Crystal	System	Theory	Remark	Result
HCOOH(a) → HCOO(a) + H(a) on the Mo(110) surface with a preadsorbed fluorine density of 10.7 atoms/nm²	periodic surface cell of 1.12 square nanometres	harmonic transition-state theory on r²SCAN+rVV10//rev-vdW-DF2	the same calculation in rev-vdW-DF2 missed its lab check on clean surfaces' barriers; the layer has a lower arrangement that the search missed; the barrier may be too high, as the path starts above the reactants' lowest state; any barrier to entering the layer is left out	log10 of the reaction probability per collision from the gas (300 °C, if the layer doesn't block it) 0.0
gaseous Ta(O)H(OiPr)2	name: hydridodiisopropoxooxotantalum	ωB97X-D3(BJ)	-	largest O-Ta-O angle 113 degrees